First-principles data

transition-state theory on HSE06-D3(BJ)//r²SCAN+rVV10 run on α-cristobalite SiO2(101) with 4.9 Q3 silanols (single Si-OH) per nm², reaction O-Ni(acac)* + H2 → O-NiH* + Hacac (co-reactant's ligand exchange; following O-H* + Ni(acac)2 → O-Ni(acac)* + Hacac; the grafted Ni is bonded to one O and one OH of the surface), in-plane supercell area 1.63 nm² (remark: r2SCAN+rVV10 missed its lab check on barriers; the products lie above the transition state) finished: log10 of the rate in s⁻¹ per unoccupied site for gas-phase reactant at 1 Torr crossing the barrier at 100 °C = -15.2, log10 of the rate in s⁻¹ per unoccupied site for gas-phase reactant at 1 Torr crossing the barrier at 200 °C = -11.3, log10 of the rate in s⁻¹ per unoccupied site for gas-phase reactant at 1 Torr crossing the barrier at 300 °C = -8.7, log10 of the rate in s⁻¹ per unoccupied site for gas-phase reactant at 1 Torr crossing the barrier at 400 °C = -6.9
transition-state theory on HSE06-D3(BJ)//r²SCAN+rVV10 run on H-terminated Si(100)-(2×1) with one H per dimer atom, reaction Si-H* + AlMe2Cl → Si-Me* + AlHMeCl (ligand's swap with surface hydrogen), A_cell = 1.18 nm² (remark: not checked against measurements) finished: log10 of the gas-surface reaction rate per available site (s⁻¹) at a reactant partial pressure of 1 Torr and 100 °C = -6.3, log10 of the gas-surface reaction rate per available site (s⁻¹) at a reactant partial pressure of 1 Torr and 200 °C = -5.0, log10 of the gas-surface reaction rate per available site (s⁻¹) at a reactant partial pressure of 1 Torr and 300 °C = -4.2, log10 of the gas-surface reaction rate per available site (s⁻¹) at a reactant partial pressure of 1 Torr and 400 °C = -3.6, log10 of the rate constant (s⁻¹) for reaction from the adsorbed state at 100 °C = -3.4, log10 of the rate constant (s⁻¹) for reaction from the adsorbed state at 200 °C = -0.4
transition-state theory on RPBE//r²SCAN+rVV10 run on H-terminated Ge(111) (one H per surface Ge atom), etch step (*Ge)SiH(OH)2 + H2O(g) → *GeH + SiH(OH)3(g) (H2O breaking the last Si-Ge back bond), A_cell = 1.25 nm² (remark: r2SCAN+rVV10 missed its lab check on barriers) finished: log10 of the forward rate per vacant site (s⁻¹) from the gas at a reactant partial pressure of 1 Torr and 25 °C = -15.4, log10 of the forward rate per vacant site (s⁻¹) from the gas at a reactant partial pressure of 1 Torr and 250 °C = -7.9, log10 of the forward rate per vacant site (s⁻¹) from the gas at a reactant partial pressure of 1 Torr and 600 °C = -3.8
transition-state theory on HSE06-D3(BJ)//r²SCAN+rVV10 with a CCSD(T) cluster correction run on β-Si3N4(0001) terminated with 6.0 NH2 and 6.0 NH groups per nm², reaction N-H* + GeF4 → N-GeF3* + HF (first ligand exchange), A_cell = 1.50 nm² (remark: r2SCAN+rVV10 missed its lab check on barriers) finished: log10 of the gas-surface reaction rate per available site (s⁻¹) at a reactant partial pressure of 1 Torr and 300 °C = 4.1, log10 of the gas-surface reaction rate per available site (s⁻¹) at a reactant partial pressure of 1 Torr and 400 °C = 3.7, log10 of the rate constant (s⁻¹) for reaction from the adsorbed state at 100 °C = 0.9, log10 of the rate constant (s⁻¹) for reaction from the adsorbed state at 200 °C = 3.5, log10 of the rate constant (s⁻¹) for reaction from the adsorbed state at 300 °C = 5.2, log10 of the rate constant (s⁻¹) for reaction from the adsorbed state at 400 °C = 6.4
transition-state theory on rev-vdW-DF2//r²SCAN+rVV10 run on hydroxylated rutile SnO2(110), with 4.7 terminal OH and 4.7 bridging OH per nm², reaction O-InEt2* + H2O → O-InEt(OH)* + C2H6 (co-reactant's ligand exchange; following O-H* + InEt3 → O-InEt2* + C2H6; the grafted In is bonded to one O and one OH of the surface), 1.29 nm² cell (remark: r2SCAN+rVV10 missed its lab check on barriers; a higher saddle may lie on the way; sensitive to the slab's thickness) finished: log10 of the rate in s⁻¹ per unoccupied site for gas-phase reactant at 1 Torr crossing the barrier at 100 °C = -0.6, log10 of the rate in s⁻¹ per unoccupied site for gas-phase reactant at 1 Torr crossing the barrier at 200 °C = -0.1, log10 of the rate in s⁻¹ per unoccupied site for gas-phase reactant at 1 Torr crossing the barrier at 300 °C = 0.3, log10 of the rate in s⁻¹ per unoccupied site for gas-phase reactant at 1 Torr crossing the barrier at 400 °C = 0.6, log10 of the rate constant in s⁻¹ from the adsorbed state at 100 °C = 1.4, log10 of the rate constant in s⁻¹ from the adsorbed state at 200 °C = 3.9
transition-state theory on RPBE//r²SCAN+rVV10 run on hydroxylated hexagonal La2O3(0001) (10.0 OH nm⁻²), reaction O-La(iPrCp)2* + H2O → O-La(iPrCp)(OH)* + iPrCpH (co-reactant's ligand exchange; following O-H* + La(iPrCp)3 → O-La(iPrCp)2* + iPrCpH; the grafted La is bonded to one O and two OH of the surface), in-plane supercell area 1.20 nm² (remark: r2SCAN+rVV10 missed its lab check on barriers; the barrier may be largely the molecule's release from another site) finished: log10 of the rate in s⁻¹ per unoccupied site for gas-phase reactant at 1 Torr crossing the barrier at 100 °C = -2.5, log10 of the rate in s⁻¹ per unoccupied site for gas-phase reactant at 1 Torr crossing the barrier at 200 °C = -1.4, log10 of the rate in s⁻¹ per unoccupied site for gas-phase reactant at 1 Torr crossing the barrier at 300 °C = -0.8, log10 of the rate in s⁻¹ per unoccupied site for gas-phase reactant at 1 Torr crossing the barrier at 400 °C = -0.3
transition-state theory on HSE06-D3(BJ)//r²SCAN+rVV10 run on bare InP(111)A-(2×2), reaction Ga(CH3)3(g) → Ga(CH3)2* + CH3* (dissociative adsorption; Ga(CH3)2 goes to the P atom and CH3 to the In atom) at two bonded surface atoms (bare In and bare P), in-plane supercell area 1.80 nm² (remark: r2SCAN+rVV10 missed its lab check on barriers) finished: log10 of the rate in s⁻¹ per unoccupied site for gas-phase reactant at 1 Torr crossing the barrier at 400 °C = 4.4, log10 of the rate in s⁻¹ per unoccupied site for gas-phase reactant at 1 Torr crossing the barrier at 550 °C = 3.5, log10 of the rate in s⁻¹ per unoccupied site for gas-phase reactant at 1 Torr crossing the barrier at 700 °C = 2.9, log10 of the rate constant in s⁻¹ from the adsorbed state at 400 °C = 10.3, log10 of the rate constant in s⁻¹ from the adsorbed state at 550 °C = 10.6, log10 of the rate constant in s⁻¹ from the adsorbed state at 700 °C = 10.7